First-principles data

L12 Ni$_3$Ge (Pm$\bar{3}$m, cubic), +1.6% strain along the [111] axis, no transverse cell relaxation by HSE06 => density of states within about 0.2 eV of the Fermi level 0.361 states/eV per atom, mean Fermi velocity 1.826 10⁵ m/s, energy relative to the unstrained cell 3.062 meV/atom, uniaxial stress, positive in tension 5.422 GPa
SrPtSi$_3$ (I4mm, tetragonal), at p = 5 GPa by PBEsol => density of states within about 0.2 eV of the Fermi level 0.278 states/eV per atom
Y$_2$GaAl (Fm$\bar{3}$m, cubic) by LDA => density of states within about 0.2 eV of the Fermi level 0.372 states/eV per atom, mean Fermi velocity 4.439 10⁵ m/s
AgCu$_2$Ga (P$\bar{6}$m2, hexagonal) by r2SCAN => density of states within about 0.2 eV of the Fermi level 0.208 states/eV per atom, mean Fermi velocity 10.29 10⁵ m/s, shear modulus (Hill average) 44.07 GPa, Young's modulus (Hill average) 117.9 GPa, elastic constant C11 179.5 GPa, elastic constant C12 94.53 GPa
In$_2$S (C2/m, monoclinic) by HSE06 => density of states within about 0.2 eV of the Fermi level 0.163 states/eV per atom
Zr$_2$CSb (P6$_3$/mmc, hexagonal) by OFR2 => density of states within about 0.2 eV of the Fermi level 0.524 states/eV per atom
Lu$_4$Ir$_2$AgAuC$_2$ (I4/mmm, tetragonal), sheared by +1.12% between the [100] and [001] axes by r²SCAN+SOC => density of states within about 0.2 eV of the Fermi level 0.247 states/eV per atom
ZrTiCSe (P$\bar{6}$m2, hexagonal) by LAK => density of states within about 0.2 eV of the Fermi level 0.253 states/eV per atom
AuInAg (R-3m) by LDA => density of states within about 0.2 eV of the Fermi level 0.350 states/eV per atom
rock-salt TaC (Fm$\bar{3}$m, cubic), -1.5% biaxial strain in (110), no Poisson relaxation by MS-PBEl => density of states within about 0.2 eV of the Fermi level 0.294 states/eV per atom, mean Fermi velocity 10.03 10⁵ m/s, energy relative to the unstrained cell 12.97 meV/atom, mean in-plane stress, positive in tension -12.93 GPa
ZrAuAl (P63mc) by PBEsol => density of states within about 0.2 eV of the Fermi level 0.307 states/eV per atom, shear modulus (Hill average) 73.13 GPa, Young's modulus (Hill average) 184.7 GPa, elastic constant C11 245.3 GPa, elastic constant C12 103.4 GPa, elastic constant C13 79.96 GPa
1T-VTe$_2$ by MS0 => density of states within about 0.2 eV of the Fermi level 0.542 states/eV per atom, mean Fermi velocity 3.255 10⁵ m/s, spin polarisation near the Fermi level 61.08 %, largest spin moment on one atom 1.576 μB
MnIn (P6/mmm, hexagonal) by r²SCAN+rVV10 => density of states within about 0.2 eV of the Fermi level 0.494 states/eV per atom, spin polarisation near the Fermi level -44.17 %, largest spin moment on one atom 3.783 μB
Ru$_2$RhAl$_3$ (Cmmm, orthorhombic) by r2SCAN => density of states within about 0.2 eV of the Fermi level 0.609 states/eV per atom
Pb3Si5 (I-42m) by r²SCAN+rVV10 => density of states within about 0.2 eV of the Fermi level 0.020 states/eV per atom
HfTi$_3$CN$_3$ (Pm$\bar{3}$m, cubic), using the HfZr$_3$CN$_3$ cell parameters by BEEF-vdW => density of states within about 0.2 eV of the Fermi level 0.485 states/eV per atom
Ta$_2$NbRu (P4/mmm, tetragonal), ε$_{biax}$ = -1.5% in the (100) plane by HSE06 => density of states within about 0.2 eV of the Fermi level 0.392 states/eV per atom, mean Fermi velocity 6.690 10⁵ m/s, energy relative to the unstrained cell 9.185 meV/atom, mean in-plane stress, positive in tension -5.992 GPa
K$_6$Cd$_3$O (C2/m, monoclinic) by HSE06 => density of states within about 0.2 eV of the Fermi level 0.432 states/eV per atom
ε-Ag3Sn (Pmmn), +1.5% uniaxial strain along [010], other dimensions held by r²SCAN+SOC => density of states within about 0.2 eV of the Fermi level 0.254 states/eV per atom, energy relative to the unstrained cell 1.636 meV/atom, uniaxial stress, positive in tension 1.681 GPa
L12 Pt$_3$In (Pm$\bar{3}$m, cubic) by SCAN+rVV10 => density of states within about 0.2 eV of the Fermi level 0.656 states/eV per atom, mean Fermi velocity 4.175 10⁵ m/s
IrRh$_5$Ni$_3$ (P31m, trigonal) by PBEsol (remark: doubtful: two programs disagree under PBEsol) => density of states within about 0.2 eV of the Fermi level 1.536 states/eV per atom
Ta$_2$CN (P3m1, trigonal), -3% biaxial strain in (0001), no Poisson relaxation by optPBE-vdW => density of states within about 0.2 eV of the Fermi level 0.566 states/eV per atom, mean Fermi velocity 3.713 10⁵ m/s, energy relative to the unstrained cell 36.54 meV/atom, mean in-plane stress, positive in tension -14.91 GPa
hexagonal VSi$_2$ by SOGGA => density of states within about 0.2 eV of the Fermi level 0.588 states/eV per atom
WRu$_3$ (P6$_3$/mmc, hexagonal) by LDA => density of states within about 0.2 eV of the Fermi level 1.046 states/eV per atom